Calculated properties

r2SCAN+rVV10 on rescaled r2SCAN geometries predicts that iodine at an interstitial site (I<sub>i</sub>) in AlIr (Pm-3m, no. 221) (at 1 bar I2, assuming no compound formation) (remark: not checked against measurements; the real crystal is probably full of vacancies, unlike this ideal one; the small cell strains the interstitial, raising its energy) has a log10 of the solubility in I atoms per host atom (100 °C) of -197.6, a log10 of the solubility in I atoms per host atom (400 °C) of -111.6 and a log10 of the solubility in I atoms per host atom (800 °C) of -71.6.
PBEsol on rescaled r2SCAN geometries gives interstitial I in NiSi (Pnma) (I takes a site of Si and pushes that atom out, under 1 bar each of HI and H2, if no compound forms) (remark: not checked against measurements; the lowest interstitial has a host atom off its site, which may take a high barrier to reach; the small cell strains the interstitial, raising its energy) a log10 of the solubility in I atoms per host atom (100 °C) of -91.4, a log10 of the solubility in I atoms per host atom (400 °C) of -53.1 and a log10 of the solubility in I atoms per host atom (800 °C) of -35.2.
PBEsol on rescaled r2SCAN geometries gives the I–vacancy complex in platinum (Fm-3m, no. 225) (equilibrated vacancies, P_HI = P_H<sub>2</sub> = 1 bar, provided no compound phase forms) (remark: not checked against measurements; run without spin, though r2SCAN would give the crystal moments) a log10 of the solubility in I atoms per host atom (100 °C) of -33.1, a log10 of the solubility in I atoms per host atom (400 °C) of -20.2 and a log10 of the solubility in I atoms per host atom (800 °C) of -14.2.
r2SCAN meta-GGA predicts that interstitial I in PtAl2 (Fm-3m) (I takes a site of Pt and pushes that atom out, under 1 bar of I2, if no compound forms) (remark: not checked against measurements; the lowest interstitial has a host atom off its site, which may take a high barrier to reach; in the undisturbed crystal it would dissolve less, bind to vacancies much more strongly and perhaps move faster) has a log10 of the solubility in I atoms per host atom (100 °C) of -35.4, a log10 of the solubility in I atoms per host atom (400 °C) of -21.4 and a log10 of the solubility in I atoms per host atom (800 °C) of -14.9.
PBEsol on rescaled r2SCAN geometries predicts that interstitial I in Ni3Al (Pm-3m) (I takes a site of Al and pushes that atom out, under 1 bar each of HI and H2, if no compound forms) (remark: not checked against measurements; run without spin, though r2SCAN would give the crystal moments; the lowest interstitial has a host atom off its site, which may take a high barrier to reach; in the undisturbed crystal it would dissolve less, bind to vacancies much more strongly and perhaps move faster; the small cell strains the interstitial, raising its energy) has a log10 of the solubility in I atoms per host atom (100 °C) of -84.1, a log10 of the solubility in I atoms per host atom (400 °C) of -48.4 and a log10 of the solubility in I atoms per host atom (800 °C) of -31.7.